Simulation summary

We ran B3LYP-D4/C-PCM on the second transition state in the aqueous oxidation of the Ge-Ge bond of Ge(OH)3-GeH3 (a cluster model of germanium) by H2O2 with NH3 (3 further explicit waters, etchant at 1 mol/L, its parts already together, multistep oxidation; at this point: Ge-O forms, Ge-Ge breaks, O-O breaks and 2 H transfers) and found that its Ge-Ge bond distance (bond to the leaving group) is 2.605 Å and its magnitude of the imaginary frequency ν‡ is 509 1/cm. When the first intermediate in the aqueous cleavage of the Ge-Ge bond of Ge(OGeH3)3-GeH3 (a cluster model of germanium under its native oxide) by F⁻ (3 further explicit waters, etchant at 1 mol/L, associative path; at this point: adduct) is calculated with B3LYP-D4/C-PCM, the Ge-Ge bond distance (bond to the leaving group) is 2.432 Å, the Ge–F bond distance (new bond) is 1.987 Å and the new bond–leaving group bond angle is 86 degrees.